Calculated properties

Compound  Space group  Theory  r2SCAN adsorption energy of Cl relative to that of OH [eV]
Ti3N2  R-3c, rhombohedral  r²SCAN  -0.318